First-principles data

At the r2SCAN+rVV10 level, Ir(111) with 25% of its top-layer atoms replaced by Ta (remark: the added element's arrangement is assumed) shows a surface d-band centre of Ir, referenced to the Fermi energy of -2.24 eV and a surface d-band centre of Ta, referenced to the Fermi energy of 0.30 eV.